crystal & space group & system & functional & plasma energy of the free electrons [eV] \\
\hline
CaPtAl2 & Cmcm, orthorhombic & - & r²SCAN, from the optical spectrum & 4.73 \\
PtZnAl & F-43m, cubic & - & r²SCAN, from the optical spectrum & 8.18 \\
TaSe3 & P21/m & - & r²SCAN, from the optical spectrum & 4.80 \\
Li5HgBi & R3m, rhombohedral & wavelength: 555, thickness: 10 & r²SCAN, from the optical spectrum & 4.15 \\
MgSn & P4/mmm, tetragonal & wavelength: 532, thickness: 10 & PBEsol, from the optical spectrum & 9.81 \\
KTh2Se6 & Immm & - & r²SCAN+rVV10, from the optical spectrum & 3.97 \\
Hf3CBi & Cmcm, orthorhombic & - & r²SCAN, from the optical spectrum & 3.24 \\
Li2NiGe3 & P63/mmc, hexagonal & - & r²SCAN, from the optical spectrum & 4.55 \\
Mg2Ga & Pnma, orthorhombic & - & r²SCAN, from the optical spectrum & 6.27 \\
SrHgTl2 & Cmcm, orthorhombic & - & r²SCAN, from the optical spectrum & 4.68 \\
CaPt2B & P6222, hexagonal & - & r²SCAN, from the optical spectrum & 3.29 \\
SrSbF & P4/nmm, tetragonal & - & r²SCAN, from the optical spectrum & 5.83 \\